Computed values

Within WC, AlAgY in P-62m, no. 189 (remark: doubtful: it includes the strain energy of another functional's geometry) is found to have a ΔE (vs. Imm2 phase) of 11.75 meV/atom.